An O atom (bonded to 1 In, 1 Ga and 1 Zn; 2.97 Å from the defect) at an O vacancy holding one H (charge +1; as H on metal; the missing O was bonded to 2 Ga and 1 Zn; nearest metals Ga at 1.7 Å, Zn at 1.8 Å, Ga at 2.8 Å, Zn at 3.4 Å and Ga at 3.7 Å) in InGaZnO4 (amorphous, low density, 5.24 g/cm³) was studied in HSE06 on r2SCAN geometries (remark: such values missed their lab check; a learned potential made the glass; the structure isn't a minimum in HSE06; includes a lasting rearrangement of the glass), where its ¹⁷O C_Q equals 6.52 MHz.